amorphous Si44O66 cell representing SiOₓ at x = 1.5, one N2 molecule, at one cell's bottleneck, in a ring of 6 Si and 6 O atoms, centred 1.96 Å from the nearest atom of the undisturbed glass, closest contact N to O 2.44 Å, at the transition state
functional: r2SCAN+rVV10
remark: the glass is a bond-switching model
sum of the net Bader charges of the molecule's atoms: -0.04 e
internuclear distance of the molecule's bond: 1.113 angstrom
Δr_max of the host atoms: 0.49 angstrom
glass strain energy: 0.58 eV

amorphous As2Se3, one HF molecule, at one cell's lowest site, centred 2.92 Å from the nearest atom of the undisturbed glass, closest contact H to Se 2.23 Å, at rest
functional: r2SCAN+rVV10
remark: a learned potential made the glass
sum of the net Bader charges of the molecule's atoms: -0.10 e
internuclear distance of the molecule's bond: 0.960 angstrom
Δr_max of the host atoms: 0.22 angstrom
glass strain energy: 0.03 eV

amorphous La2Si2O7 network, one H2O molecule, most stable site in a single supercell, center 2 Å from the nearest unperturbed host atom, shortest guest–host distance d(H–O) = 1.51 Å, static
functional: r2SCAN+rVV10
remark: a learned potential made the glass; bonds of the glass change; for the intact gas, which may also react with the glass
sum of the net Bader charges of the molecule's atoms: -0.04 e
maximum bond length in the molecule: 1.021 angstrom
Δr_max of the host atoms: 1.08 angstrom
glass strain energy: 0.45 eV

amorphous GeS2 network, one Cl2 molecule, most stable site in a single supercell, center 2.84 Å from the nearest unperturbed host atom, shortest guest–host distance d(Cl–S) = 2.61 Å, static
functional: r2SCAN+rVV10
remark: a learned potential made the glass; for the intact gas, which may also react with the glass
sum of the net Bader charges of the molecule's atoms: -0.23 e
internuclear distance of the molecule's bond: 2.094 angstrom
Δr_max of the host atoms: 0.60 angstrom
glass strain energy: 0.23 eV